{"formula": "CuAl2PN4", "sg": "P-42m", "xc": "r²SCANh", "theoretical smallest valence-to-conduction band separation at the same k-point [eV]": 2.99, "crystallographic density Dx [g/cm³]": 4.31}
{"formula": "cubic Na2MoO4", "xc": "an optimally tuned hybrid (PBE-based, with a spin-orbit correction)", "theoretical Eg,dir − Eg,fund (OT hybrid functional) [eV]": 0.02}
{"formula": "CsGeICl2", "sg": "Cm", "xc": "r²SCAN", "crystallographic density Dx [g/cm³]": 3.52, "energy relative to competing phases [meV atom⁻¹]": 14, "cohesive energy (E_coh) [eV atom⁻¹]": 3.00}
{"formula": "B2 FeBe", "case": "no spin", "xc": "r²SCAN", "crystallographic density Dx [g/cm³]": 6.22, "cohesive energy (E_coh) [eV atom⁻¹]": 3.96, "electronic density of states at the Fermi level N(EF) [per eV per atom]": 1.577}
{"formula": "Y5Mg2H8", "sg": "I4/mmm", "xc": "r²SCAN", "crystallographic density Dx [g/cm³]": 3.78, "energy relative to competing phases [meV atom⁻¹]": 7, "cohesive energy (E_coh) [eV atom⁻¹]": 3.50, "electronic density of states at the Fermi level N(EF) [per eV per atom]": 0.25}
{"formula": "CoSeO3·H2O", "sg": "P21", "case": "double counting: following, kelvin: 600", "xc": "PBEsol+DMFT at 600 K, paramagnetic", "paramagnetic bandgap Eg calculated with DMFT [eV]": 4.2, "largest long-lived local moment along one axis in paramagnetic DMFT [μ_B]": 2.9, "largest single-axis instantaneous local moment from dynamical mean-field theory [μ_B]": 2.90}
{"formula": "Sr2CoTcO5", "sg": "Pnma", "xc": "r²SCAN+U", "maximum atomic magnetic moment μ_max [μ_B]": 2.41, "magnetization [T]": 0.00, "energy by which FM order is favored over the best competing order [meV per magnetic atom]": -155}
{"formula": "Mn4OSe3", "sg": "R3m", "xc": "r²SCAN", "magnetic moment per atom [Bohr magnetons per atom]": 1.25}
{"formula": "K2PtAs2", "sg": "Pnma", "xc": "r²SCAN", "atomic volume [A^3/atom]": 31.9}
{"formula": "CuFeSeS", "sg": "Pna21", "xc": "r²SCAN", "maximum atomic magnetic moment μ_max [μ_B]": 3.36, "magnetization [T]": 0.00, "energy by which FM order is favored over the best competing order [meV per magnetic atom]": -388}
{"formula": "AuCu3-type LuPt3", "xc": "r²SCAN", "heat of formation [eV atom⁻¹]": -1.12}
{"formula": "ScB3O6", "sg": "R3", "xc": "r²SCAN", "atomic volume [A^3/atom]": 7.9}
{"formula": "CsSbF6", "sg": "Fm-3m", "xc": "HSE06", "theoretical smallest valence-to-conduction band separation at the same k-point [eV]": 8.18, "crystallographic density Dx [g/cm³]": 2.58, "energy relative to competing phases [meV atom⁻¹]": 6}
{"formula": "orthorhombic BeSiN2", "xc": "the RPA on formation and cohesion (on PBEsol's orbitals)", "RPA energy of formation ΔEf [eV atom⁻¹]": -1.32, "cohesive energy in the random-phase approximation [eV atom⁻¹]": 5.61}
{"formula": "Ca2CdN2", "sg": "I4/mmm", "xc": "r²SCAN+rVV10", "atomic volume [A^3/atom]": 16.9}
{"formula": "Ba2LaCoO", "sg": "C2/m", "xc": "r²SCAN", "crystallographic density Dx [g/cm³]": 4.81, "cohesive energy (E_coh) [eV atom⁻¹]": 4.13, "electronic density of states at the Fermi level N(EF) [per eV per atom]": 0.51}